With r2SCAN+U, we obtain for NiAg₂NaCl₆ (space group #1) a volume of 22.4 Å³ per atom.